Crystal  Symmetry  Case  Functional  Remark  Result
GeSiC  I-4m2  phosphorus atom occupying a silicon lattice site, on 1 of 10 sublattice sites  DFT (r2SCAN)  -  DOS within ~0.4 eV of E_F 0.113 states/eV per atom
Mo3TiSe8  Pmm2  arsenic atom occupying a selenium lattice site (site 3 of 4), on 1 of 16 sublattice sites  rMS-RPBEl  -  DOS within ~0.4 eV of E_F 0.483 states/eV per atom
Rh5Al  Cmmm  Zn substituting for Al, 1 in 6  DFT (PBEsol)  -  DOS within ~0.4 eV of E_F 1.151 states/eV per atom
Al5CuTi  R3m  neutral copper-on-aluminum antisite (site 1 of 5), 28 atoms/cell  DFT (r2SCAN)  -  DOS within ~0.4 eV of E_F 0.520 states/eV per atom
Ni2InBiO6  R3  -  DFT (r2SCAN)  -  DOS within ~0.4 eV of E_F 0.395 states/eV per atom
Fe2Si (diiron silicide)  P-3m1  antimony atom occupying a silicon lattice site, on 1 of 12 sublattice sites  DFT (r2SCAN)  doubtful  DOS within ~0.4 eV of E_F 0.429 states/eV per atom; spin polarization P close to the Fermi level 31.00 %; total magnetization of the cell 25.19 μB; maximum atom-resolved spin moment 2.833 μB
In2Cu9Sc  C2/m  neutral copper-site vacancy (site 3 of 3), 36 atoms/cell  optB88-vdW  -  DOS within ~0.4 eV of E_F 0.479 states/eV per atom
Ni2NdP2  I4/mmm  -  DFT (r2SCAN)  -  DOS within ~0.4 eV of E_F 0.525 states/eV per atom; spin polarization P close to the Fermi level 28.75 %; maximum atom-resolved spin moment 2.743 μB
Ir3V  Pm-3m  zirconium atom occupying a vanadium lattice site, x_Zr = 12.5%  HSEsol  -  DOS within ~0.4 eV of E_F 0.331 states/eV per atom
Pd4RhFe4  I4/mmm  neutral rhodium-on-palladium antisite, 27 atoms/cell  DFT (PBEsol)  -  DOS within ~0.4 eV of E_F 1.046 states/eV per atom; spin polarization P close to the Fermi level -36.99 %; total magnetization of the cell 40.39 μB; maximum atom-resolved spin moment 2.986 μB
Nb12TiTa2  I4/m  -  hybrid DFT (HSE06)  -  DOS within ~0.4 eV of E_F 1.155 states/eV per atom; ΔE_mix vs. I4/m TiNb4 and I4/m TaNb4 0.171 meV/atom
NbW2Ge2Si4  Fmm2  -  WC  -  DOS within ~0.4 eV of E_F 0.263 states/eV per atom
hcp yttrium  P63/mmc  substitutional tantalum, on 1 of 36 sublattice sites  hybrid DFT (HSE06)  -  DOS within ~0.4 eV of E_F 1.360 states/eV per atom
Ga4CuPt3Ca2  P-4m2  neutral gallium-on-platinum antisite (4-fold site), 30 atoms/cell  hybrid DFT (HSE06)  -  DOS within ~0.4 eV of E_F 0.378 states/eV per atom
Sc2AgGa  P4/mmm  neutral Ag-on-Sc antisite, 32-atom cell  hybrid DFT (HSE06)  -  DOS within ~0.4 eV of E_F 0.492 states/eV per atom
TaTi2B6  P-31m  neutral titanium-site vacancy, 54 atoms/cell  DFT (PBEsol)  -  DOS within ~0.4 eV of E_F 0.179 states/eV per atom
NiAs-type IrSn  P63/mmc  Bi substituting for Ir, 5.56% Bi  OFR2  -  DOS within ~0.4 eV of E_F 0.454 states/eV per atom
AlCr2Ti2C3  P63/mmc  manganese atom occupying a chromium lattice site, x_Mn = 25%  LAK  -  DOS within ~0.4 eV of E_F 0.303 states/eV per atom; spin polarization P close to the Fermi level 17.49 %; total magnetization of the cell 8.237 μB; maximum atom-resolved spin moment 2.442 μB
ZnHf4N3  P63/mmc  cobalt atom occupying a zinc lattice site, on 1 of 6 sublattice sites  DFT (PBEsol)  -  DOS within ~0.4 eV of E_F 0.379 states/eV per atom
Ta2Si (ditantalum silicide)  I4/mcm  molybdenum atom occupying a tantalum lattice site, on 1 of 16 sublattice sites  r2SCAN+D3(BJ)  -  DOS within ~0.4 eV of E_F 0.560 states/eV per atom
ZrHfCN  P4mm  -  hybrid DFT (HSE06)  -  DOS within ~0.4 eV of E_F 0.196 states/eV per atom
Al2Mo3W3  Pmm2  indium atom occupying an aluminum lattice site (site 1 of 2), on 1 of 8 sublattice sites  r2SCAN+SOC  -  DOS within ~0.4 eV of E_F 0.409 states/eV per atom
Al5IrHf  P4/mmm  neutral hafnium-on-iridium antisite, 56 atoms/cell  hybrid DFT (HSE06)  -  DOS within ~0.4 eV of E_F 0.301 states/eV per atom
Ge3Si4C3  Cm  neutral silicon-site vacancy (next to 3 Ge and 1 Si), 30 atoms/cell  DFT (PBEsol)  -  DOS within ~0.4 eV of E_F 0.183 states/eV per atom
CoMnB2  Pmc21  -  DFT (r2SCAN)  -  DOS within ~0.4 eV of E_F 0.447 states/eV per atom; spin polarization P close to the Fermi level -45.44 %; maximum atom-resolved spin moment 2.188 μB
Ca8Ir8SO27  C2  -  r2SCAN+D3(BJ)+SOC  -  DOS within ~0.4 eV of E_F 0.630 states/eV per atom
LaRuIn5  P4/mmm  neutral La-on-In antisite (11-fold site), 28-atom cell  optB88-vdW  -  DOS within ~0.4 eV of E_F 0.455 states/eV per atom
MoMnInScO6  R3  -  DFT (PBEsol)  -  DOS within ~0.4 eV of E_F 0.331 states/eV per atom; spin polarization P close to the Fermi level 70.86 %; maximum atom-resolved spin moment 4.241 μB; ΔE_mix vs. R3 Sc2MnMoO6 and R3 In2MnMoO6 22.40 meV/atom
TiHf3Se5Te3  P3m1  -  DFT (LDA)  -  DOS within ~0.4 eV of E_F 0.297 states/eV per atom
Bi2O2Te  I4/mmm  -  DFT (PBEsol)  -  DOS within ~0.4 eV of E_F 0.073 states/eV per atom
ZnNi2Y  Pmma  palladium atom occupying a nickel lattice site (11-fold site), x_Pd = 12.5%  DFT (r2SCAN)  -  DOS within ~0.4 eV of E_F 0.663 states/eV per atom
rocksalt scandium(III) nitride  Fm-3m  -  DFT (PBEsol)  -  DOS within ~0.4 eV of E_F 0.037 states/eV per atom